First-principles data

Within RPBE, a (001)-oriented surface of TiV2Ru5Ge2 (space group I4/mmm) is found to have a DFT (RPBE) adsorption energy for N* of -0.36 eV.
Within PBEsol, α-quartz SiO2 after addition of 1 N and 2 H and removal of 1 O (configuration 143377) is found to have an energy relative to the initial configuration of -0.46 eV.
lutetium oxide chloride (LuOCl) (space group R-3m) was studied in r²SCAN+rVV10, where its calculated band-gap energy equals 4.9 eV.
CaPd5 (space group P4/mmm) was studied in DFT (r2SCAN), where its ρ equals 9.71 g/cm^3, its E_compound − E_competing phases equals 45 meV/atom, its E_coh per atom equals 4.10 eV per atom and its density of states at the Fermi energy equals 1.00 per eV per atom.